Computed values

[optB88-vdW] Ni3Ge4 (R-3m) (remark: doubtful: it includes the strain energy of another functional's geometry): formation energy per atom = -0.1 eV atom⁻¹
[DFT-LDA] HgGa4As4Se (R3m), uniaxial [1-100] strain of +3.6%, laterally clamped: calculated VBM–CBM gap = 0.0 eV